{"compound": "Ru (0001), bare", "system": "reaction [C4H9S]* + Hf(OtBu)4 → OtBu* + [C4H9S]Hf(OtBu)3 (Hf(OtBu)4 = tetrakis(tert-butoxo)hafnium) at a full inhibitor layer of butanethiol (bound by BuSH → C4H9S* + ½ H2; 5.7 per nm²), less one molecule per cell,, lateral cell area 1.57 nm², under 10 Pa of gas", "method": "transition-state theory on r2SCAN+rVV10", "remark": "not checked against measurements; a surface atom is drawn up, over an unknown barrier; an inhibitor lifts off the surface, over an unknown barrier; from a constrained structure, not a true saddle; with estimated vibrations", "log10 of the first-order pre-exponential factor for reaction of the adsorbed species in s⁻¹ at 250 °C": 11.8, "base-10 logarithm of the unimolecular rate constant from the adsorbed state in s⁻¹ at 250 °C": -48.0}
{"compound": "non-crystalline Al2O3 with 7.2 surface OH groups per square nanometer", "system": "reaction [C4H12NSi]* + Mo(MeCp)(CO)2(NO) → [C4H12NSi]Mo(MeCp)(CO)(NO)* + CO (Mo(MeCp)(CO)2(NO) = dicarbonyl(methylcyclopentadienyl)(nitrosyl)molybdenum) at a full inhibitor layer of bis(dimethylamino)dimethylsilane (bound by SiMe2(NMe2)2 + H* → SiC4H12N* + C2H7N; 1.8 per nm²), less one molecule per cell,, lateral cell area 1.11 nm², under 10 Pa of gas", "method": "transition-state theory on r2SCAN+rVV10", "remark": "not checked against measurements; an unconfirmed saddle; one patch of a glass that a learned potential made; the slab has a lower form; with estimated vibrations", "log10 of the first-order pre-exponential factor for reaction of the adsorbed species in s⁻¹ at 250 °C": 13.1, "base-10 logarithm of the unimolecular rate constant from the adsorbed state in s⁻¹ at 250 °C": -7.9}
{"compound": "hydroxylated monoclinic ZrO2(-111) facet bearing 4.5 bridging OH groups per square nanometer", "system": "reaction Mo(NMe2)4 → Mo(NMe2)3* + NMe2* (with further changes of bonds; Mo(NMe2)4 = tetrakis(dimethylamido)molybdenum), lateral cell area 1.33 nm², under 10 Pa of gas", "method": "transition-state theory on r2SCAN+rVV10", "remark": "this method missed its lab check on sticking probabilities; a lower path may exist; includes a rearrangement of the surface; its electronic state is in doubt; with estimated vibrations", "log10 of the first-order pre-exponential factor for reaction of the adsorbed species in s⁻¹ at 250 °C": 12.4, "base-10 logarithm of the unimolecular rate constant from the adsorbed state in s⁻¹ at 250 °C": -1.6}
{"compound": "non-crystalline SiO2 with 4.1 surface OH groups per square nanometer", "system": "reaction O-H* + RuO4 → O-RuO3(OH)* at a full inhibitor layer of acetic acid (bound by AcOH + OH* → C2H3O2* + H2O; 3.4 per nm²), less one molecule per cell,, lateral cell area 1.45 nm², under 10 Pa of gas", "method": "transition-state theory on r2SCAN+rVV10", "remark": "not checked against measurements; one patch of a glass that a learned potential made; the slab has a lower form; with estimated vibrations", "log10 of the first-order pre-exponential factor for reaction of the adsorbed species in s⁻¹ at 250 °C": 11.2, "base-10 logarithm of the unimolecular rate constant from the adsorbed state in s⁻¹ at 250 °C": -0.3}